Calculated properties

α-cristobalite SiO2(101) with 4.9 single silanols per nm², reaction O-H* + SiH3Cl → O-SiH3* + HCl (first ligand exchange), 1.63 nm² cell; transition-state theory on HSE06-D3(BJ)//r²SCAN+rVV10 with a CCSD(T) cluster correction (remark: r2SCAN+rVV10 missed its lab check on barriers); log10 of the rate of crossing the barrier in s⁻¹ (from the gas at 1 Torr, per free site, 100 °C): -6.1; log10 of the rate of crossing the barrier in s⁻¹ (from the gas at 1 Torr, per free site, 200 °C): -4.5; log10 of the rate of crossing the barrier in s⁻¹ (from the gas at 1 Torr, per free site, 300 °C): -3.5; log10 of the rate of crossing the barrier in s⁻¹ (from the gas at 1 Torr, per free site, 400 °C): -2.8; log10 of the rate constant of crossing the barrier in s⁻¹ (from the adsorbed state, 100 °C): -0.2; log10 of the rate constant of crossing the barrier in s⁻¹ (from the adsorbed state, 200 °C): 2.3
clean m-HfO2(001), etch step PF3(g) → F (on 2 Hf) + PF2 (on 1 Hf and 1 O), with the surface's Hf-O parted (PF3 breaking its P-F bond), 1.06 nm² supercell; transition-state theory on RPBE//r²SCAN+rVV10 (remark: not checked against measurements; the surface is metastable, as it has a lower form); log10 of the rate of crossing the barrier in s⁻¹ (from the gas at 1 Torr, per free site, 600 °C): -1.2